Formula; Space group; System; Method; Calculated E_g^dir [eV]; expt.
Ga4AlSb5; Imm2; (100) slab, 4.4 Å thick layer; DFT-PBE; 1.306; Al0.2Ga0.8Sb (alloy, F-43m): band gap = 0.94 eV (300 K, cast ingot, p-type 8.6e17 to 2.8e18 cm-3, optical)
Al6P3Sb2As; C2; (100) surface, 6.1 Å film; HSE06@PBE; 1.151; -
corundum-type indium oxide; R-3c; (0001) slab, 4.9 Å thick layer; PBE0@PBE; 3.273; bulk In2O3 (cubic, Ia-3): band gap = 2.8 eV (direct)
AlBN2; Pmc21; (010) slab, 20.1 Å thick layer; vdW-DF; 2.256; -
CdTeMoO6; P-421m; two-dimensional structure, 1 ML; HSE06@PBE; 4.836; bulk CdTeMoO6 (tetragonal, P-421m): band gap = 3.59 eV
InBP2; P3m1; (11-20) surface, 3.7 Å film; DFT (LDA); 0.838; -
α-magnesium chloride; -; two-dimensional structure, number of layers: 3; PBE+D3(BJ); 5.830; bulk MgCl2 (R-3m): band gap = 9.2 eV
2H-tin disulfide; P-3m1; two-dimensional structure, number of layers: 2; PBEsol+D3(BJ); 1.721; bulk SnS2 (CdI2 type (C6), P-3m1): smallest direct gap = 2.88 eV (direct transition, optical absorption)